{"compound": "ordered Hf0.25Zr0.75I2", "space_group": "R3m", "method": "HSE06+D3", "theoretical min. direct gap [eV]": 0.925}
{"compound": "PtCuPTe2", "space_group": "Cmc21", "method": "DFT-r2SCAN", "ΔE_f [eV/atom]": -0.27}